Within rev-vdW-DF2, the reaction RhCp(CO)2* → Rh(CO)2* + (Cp)* on Rh(111) precovered with 7.6 CO per nm² (surface cell area 1.57 nm²) (remark: DFT didn't follow the whole path) is found to have a r(Rh···C) of the scissile bond in the transition structure of 2.75 Å, a magnitude of the TS imaginary frequency with the slab atoms held fixed of 171 cm-1, a total net Bader charge of the adsorbed species in the TS geometry of 0.02 e and a ZPE correction to the forward barrier of -0.06 eV.